Calculated properties

bilayer of GaSe-type GaInS2 (S-Ga-In-S from the bottom) on GaSe-type GaInS2 (S-In-Ga-S from the bottom) sliding from AbbA BaaB to AbbA CbbC stacking, atomic planes listed from the bottom, A/B/C for anions and a/b/c for cations; DFT (LDA) (remark: not checked against measurements; the LDA lacks long-range dispersion); interlayer binding energy (in AbbA CbbC stacking): 9.16 meV/Å²
GeSe in non-crystalline form, reaction Ge-Se + HCl → Ge-Cl + H-Se of one molecule with one Ge-Se bond, one representative reaction site, 2.4 Å bond, target Ge linked to 2 Se and 2 Ge, leaving-group Se linked to 2 Ge at 96° to that bond; rev-vdW-DF2 on r²SCAN+rVV10 geometries (remark: not checked against measurements; a learned potential made the glass); energy of the molecule beside the bond before it reacts (relative to the free gas and the empty glass): 0.05 eV
wurtzite AlN (P63mc), B on Al's site next to Be on Al's site, charge 0, spin 1/2, about C1 symmetry, nucleus: Al with 4 N at 1.87 to 1.95 Å, 1.95 Å from the atom with the most spin; DD-PBE0 on HSE06 geometries; quadrupole coupling eQVzz/h of ²⁷Al: 5.53 MHz; net spin on the atom (in its Voronoi cell): 0.000 electrons
breaking of the Si-N bond by OH⁻(aq) in SiN_x modeled as the cluster Si(NH₂)₃-NH₂, no added explicit water, 1 mol L⁻¹ etchant, associative reaction path; B3LYP-D4/C-PCM (remark: this method missed its lab check; with so few waters the barrier may be far off; ωB97M-V's Si-N barriers are far below those from measured etch rates); Gibbs energy rise at 25 °C (between the two points that set ωB97M-V's barrier): 94.6 kJ/mol
(101) face of alpha-cristobalite SiO₂ carrying 4.9 hydroxyls per square nanometre as single silanols, Cl atom (in ClCrO2; bonded to Cr) of the adsorbed product of the step O-H* + CrO2Cl2 → O-CrO2Cl* + HCl, adsorption density 0.61 nm⁻²; PBEsol ΔSCF on r²SCAN+rVV10 geometries (remark: its lab check passed, but had no case like this; the product may have lower forms; less sure, as electrons probably drifted into a level that the hole pulls down); core-level Cl 2p3/2 binding energy (from the vacuum level of the adsorbate-free surface, calibrated to one measured line): 205.82 eV
Ta diffusion along the Σ11 (113)[1-10] symmetric tilt grain boundary in fcc Rh; DFT-r2SCAN (remark: this method missed its lab check); activation energy including any defect formation (along [1-10]): 2.32 eV; activation energy including any defect formation (along [33-2]): 3.36 eV; activation energy in the easiest direction minus the bulk's: -1.40 eV; activation energy in the easiest direction minus the bulk's, plus the segregation energy: -1.41 eV
bimolecular gas-phase exchange In(CH₃)₃ + BBr₃ → In(CH₃)₂Br + BBr₂CH₃; ωB97X-D3(BJ); reaction entropy at 298 K and 1 bar: 1.5 J/(mol K); zero-point contribution to the reaction enthalpy: 6.4 kJ/mol
amorphous In-Ga-Zn oxide (In:Ga:Zn = 3:1:1), In atom (bonded to 5 O at 2.07 to 2.57 Å), defect-free, quenched sample 7; r²SCAN with semicore states (remark: such values missed their lab check, which had only other elements; a learned potential made the glass); quadrupole coupling C_Q of ¹¹⁵In: 247 MHz